{"formula": "Rh3Hf5", "sg": "P4/mmm", "xc": "DFT-r2SCAN", "product of resistivity and electron mean free path along the least favourable axis [×10⁻¹⁶ Ω m²]": 24.5}
{"formula": "Ga6Zn6Ca", "sg": "Immm", "xc": "DFT-r2SCAN", "product of resistivity and electron mean free path along the least favourable axis [×10⁻¹⁶ Ω m²]": 14.4}
{"formula": "Hf3Zr2NbN6", "sg": "C2/m", "xc": "DFT-r2SCAN", "product of resistivity and electron mean free path along the least favourable axis [×10⁻¹⁶ Ω m²]": 14.1}
{"formula": "Sn4GaNi3La2", "sg": "P-4m2", "xc": "DFT-r2SCAN", "product of resistivity and electron mean free path along the least favourable axis [×10⁻¹⁶ Ω m²]": 39.6}